Simulation summary

Within LAK on r2SCAN geometries, an In atom (with a share of the trapped electrons; neighbours O at 2.15, 2.18 and 2.18 Å; nearest metal In at 3.07 Å; 2.86 Å from the defect) at interstitial H (charge -1; as a hydroxyl; nearest metals Zn at 2.4 Å, Zn at 2.5 Å, In at 2.5 Å, Zn at 2.5 Å and In at 2.9 Å) in amorphous InGaZnO_x (In/Ga/Zn molar ratio 5/1/6) (remark: such values missed their lab check, which had only other elements; a learned potential made the glass; metals trap two of the electrons, and in HSE06 such forms are almost never as stable as charge +1; includes a lasting rearrangement of the glass; the sign means little, as η is near 1) is found to have a ¹¹⁵In quadrupole coupling C_Q (eQV_zz/h) of -370 MHz and a quadrupolar asymmetry of 0.87.